Calculated properties

HSE06 on r2SCAN geometries predicts that an O atom (neighbours In at 2.09 Å (which has 5 O), In at 2.13 Å (4 O), In at 2.29 Å (6 O), In at 2.30 Å (6 O); 2.55 Å from the defect) at an O vacancy (charge +2; the missing O was bonded to 3 In; nearest metals In at 2.2 Å, In at 2.5 Å, Ga at 2.7 Å, Zn at 2.7 Å and Zn at 2.8 Å) in amorphous In-Ga-Zn oxide (In:Ga:Zn = 2:1:1) (remark: such values missed their lab check; a learned potential made the glass; includes a lasting rearrangement of the glass) has a ¹⁷O QCC (C_Q) of -2.37 MHz and a ηQ of 0.53.
ωB97M-V/C-PCM//B3LYP-D4 gives the aqueous cleavage of the Ti-N bond of Ti(OH)3-NHTi(OH)3 (a cluster model of the oxidised surface of a nitride of Ti) by H2SO4 (3 further explicit waters, etchant at 1 mol/L, its parts already together, a second alternative to the lowest path found, a path on which the metal first binds the new group) (remark: this method missed its lab check; the metal has fewer neighbors than in many solids, so may react far more easily than its film; the metal may hold too few waters; ωB97M-V's barriers on metals are below measured ones; forms with a further bridge, which can be much lower, were left out) a ΔG‡ at 25 °C (maximum rise in G from the reactants or any prior minimum) of 66.9 kJ mol⁻¹.
r2SCAN+rVV10 predicts that tetragonal (P42/nmc) ZrO2 (clamped to the polar phase's (111) plane at +3% biaxial strain, in its own lowest orientation) (remark: the tetragonal cell is distorted, and is tetragonal only on average; the atoms moved further after the cell was relaxed, which leaves some stress) has a density (ρ) of 5.907 g/cm3 and an ω_eff of the polar phonons of 249 1/cm.
transition-state theory on r2SCAN+rVV10 predicts that the reaction O-H* + MoO2Cl2 → O-MoO2Cl* + HCl at a full inhibitor layer of ethanol (bound by EtOH + OH* → C2H5O* + H2O; 3.4 per nm²), less one molecule per cell, on amorphous SiO2 with 4.1 OH per nm² (1.45 nm² cell, gas at 10 Pa) (remark: not checked against measurements; one patch of a glass that a learned potential made; the slab has a lower form; with estimated vibrations) has an Arrhenius activation energy referenced to the adsorbed state at 400 °C of 0.68 eV, a base-10 logarithm of the Arrhenius A factor for reaction from the adsorbed precursor state in s⁻¹ at 400 °C of 13.2, a log10[k(400 °C)/s⁻¹] for the adsorbed precursor state reacting of 8.1, a log10(k_rev/s⁻¹) at 400 °C of 9.4, an Arrhenius activation energy for product desorption into the gas phase at 400 °C of 0.39 eV and a log10 A (s⁻¹) for desorption of the gaseous product at 400 °C of 15.2.
scalar-relativistic MP2 gives an isolated pair of neutral Mg and Cl atoms (lowest electronic state found, relative to the separate atoms) (remark: not checked against measurements) a two-body interaction energy at 0.125 Å separation of 10369.7 eV, a two-body interaction energy at 0.15 Å separation of 7615.6 eV, a two-body interaction energy at 0.2 Å separation of 4442.4 eV, a two-body interaction energy at 0.25 Å separation of 2790.7 eV, a two-body interaction energy at 0.3 Å separation of 1872.1 eV and a two-body interaction energy at 0.35 Å separation of 1331.6 eV.
r2SCAN ΔSCF gives an In atom (with a share of the trapped electrons; neighbours O at 2.11, 2.26 and 2.28 Å; nearest metal In at 3.06 Å; 1.67 Å from the defect) at an O vacancy (charge 0; the missing O was bonded to 4 In; nearest metals In at 1.7 Å, In at 2.2 Å, In at 2.3 Å, In at 2.6 Å and Zn at 3.1 Å) in amorphous In-Zn-O with In:Zn = 1:1 (remark: not checked against measurements; a learned potential made the glass; includes a lasting rearrangement of the glass) an In 3d chemical shift in binding energy, referenced to the average of all In sites in the defect-free film of -0.07 eV.
HSE06 on r2SCAN geometries gives an O atom (neighbours Ga at 1.85 Å (which has 4 O), Zn at 1.90 Å (4 O), Zn at 1.92 Å (3 O); 2.45 Å from the defect) at interstitial H (charge 0; as H on metal; nearest metals Zn at 1.6 Å, Zn at 1.7 Å, Zn at 2.6 Å, Zn at 2.7 Å and Ga at 3.3 Å) in amorphous Ga-Zn-O with Ga:Zn = 1:5 (remark: a learned potential made the glass; the structure isn't a minimum in HSE06; this form is never the stable one in HSE06) an isotropic ¹⁷O hyperfine constant a_iso of -10.8 MHz, a ¹⁷O hyperfine tensor eigenvalue closest to zero of 8.1 MHz, a principal ¹⁷O HFCC (middle in magnitude) of 8.4 MHz and a largest-magnitude principal value of the ¹⁷O hyperfine tensor of -49.0 MHz.
HSE06 (partly with r2SCAN force constants) + Boltzmann transport (3- and 4-phonon and isotope scattering) gives ZB indium arsenide (RTA solution of the Boltzmann transport equation at 300 K) a 10% accumulation frequency of the lattice thermal conductivity of 0.41 THz, a 50% accumulation frequency of the lattice thermal conductivity of 1.2 THz and a 90% accumulation frequency of the lattice thermal conductivity of 2.4 THz.
r2SCAN+rVV10 predicts that the reaction CH3* + H* → CH4(g) (recombinative desorption) at two neighbouring top atoms (Si-CH3 and Si-H) on 4H-SiC(0001) (rest of the surface covered with H) (computational cell spanning 0.98 nm^2) (remark: charges from the smooth valence density) has a net charge on the reacting H atom from Bader analysis of the transition state of 0.13 e and a net charge on the reacting C atom from Bader analysis of the transition state of -0.52 e.
r2SCAN gives an O atom (bonded to 4 In; 3.28 Å from the defect) at an O vacancy (charge 0; the missing O was bonded to 4 In; nearest metals In at 1.5 Å, In at 2.1 Å, In at 2.2 Å, In at 2.6 Å and Zn at 3.7 Å) in amorphous multicomponent oxide with In, Ga and Zn cations in a mole ratio of 5:1:6 (remark: such values missed their lab check; a learned potential made the glass) a ¹⁷O QCC (C_Q) of 1.66 MHz and a ηQ of 0.75.
HSE06 predicts that an In atom (bonded to 5 O at 2.16 to 2.38 Å and 1 N at 2.21 Å; bonded to the added N; 1.0 Å into the amorphous InGaZnO4 from the interface) at an O vacancy with added NH (charge 0; 1.2 Å into the amorphous InGaZnO4 from the interface) in a stack of amorphous Al2O3 on an amorphous InGaZnO4 substrate (remark: one small model of the interface) has an IAO partial charge on In in the ground state of 1.20 e.
r2SCAN on r2SCAN+rVV10 geometries predicts that the aluminum impurity occupying the titanium site at a head-to-tail 90° domain wall parallel to (101) in the tetragonal phase of PbTiO3 (DW area 89 Å² per defect, defect charge state -1, frac. coords. (0.5, 0.5, 0.5) in the nonpolar parent cell) (remark: not checked against measurements; the periodic cell distorts the wall's potential step; uncorrected for its images' field, which can attract the wall; a lower bound) has a highest overall energy barrier for domain-wall motion past the defect in the easier direction of 0.153 eV and an overall DW propagation barrier across the defect site (harder direction) of 0.154 eV.